Computed values

formula & space group & system & theory & remark & result \\
\hline
FeAuZn & P4/nmm & Ni atom occupying a Fe lattice site, 1 in 8 & vdW-DF-cx & - & density of states within about 0.4 eV of the Fermi level 0.565 states/eV per atom; spin polarisation near the Fermi level -32.49 %; net spin moment of the cell 16.59 μB; largest spin moment on one atom 2.392 μB \\
Y$_2$Ni$_4$Ga$_3$Si & P$\bar{4}$m2 & neutral Ga vacancy (5-fold site), 30-atom cell & DFT-HSE06 & - & density of states within about 0.4 eV of the Fermi level 0.470 states/eV per atom \\
Pt$_9$CuSn$_2$ & P4/mmm & Ag atom occupying a Pt lattice site (site 4 of 4), 1 in 18 & DFT-HSE06 & - & density of states within about 0.4 eV of the Fermi level 0.503 states/eV per atom \\
HfNiSi$_2$ & P4/nmm & - & DFT (LDA) & - & density of states within about 0.4 eV of the Fermi level 0.600 states/eV per atom \\
Ba$_2$PtGa & R3m & neutral Pt vacancy, 28-atom cell & DFT-PBEsol & - & density of states within about 0.4 eV of the Fermi level 0.908 states/eV per atom \\
fluorite-type CoSi2 & Fm-3m & In substituting for Co, 1 in 16 & DFT-PBEsol & - & density of states within about 0.4 eV of the Fermi level 0.317 states/eV per atom \\
Nb$_4$Cu$_3$ & Cmmm & Ta atom occupying a Nb lattice site (15-fold site), 1 in 16 & DFT-PBEsol & - & density of states within about 0.4 eV of the Fermi level 0.873 states/eV per atom \\
Rh$_2$PtAl & I$\bar{4}$m2 & Pb atom occupying an Al lattice site, 1 in 8 & DFT-HSE06 & - & density of states within about 0.4 eV of the Fermi level 0.717 states/eV per atom \\
Pt$_3$Cu$_4$ & R3 & - & DFT (LDA) & - & density of states within about 0.4 eV of the Fermi level 0.699 states/eV per atom \\
Y$_3$Fe$_2$Co$_6$Ni & C2/m & neutral Y vacancy (16-fold site), 36-atom cell & DFT-PBEsol & doubtful: it relaxed to a cell whose proportions differ from the given one's by over 8% & density of states within about 0.4 eV of the Fermi level 1.221 states/eV per atom; spin polarisation near the Fermi level -47.57 %; net spin moment of the cell 34.83 μB; largest spin moment on one atom 2.441 μB \\
Sc2Ni3Sn2 & R3m & neutral Ni vacancy (11-fold site), 28-atom cell & DFT-r2SCAN & - & density of states within about 0.4 eV of the Fermi level 0.623 states/eV per atom \\
Co$_6$Ge$_2$Si & P$\bar{6}$2m & - & optPBE-vdW & - & density of states within about 0.4 eV of the Fermi level 1.307 states/eV per atom; spin polarisation near the Fermi level -56.99 %; largest spin moment on one atom 0.995 μB \\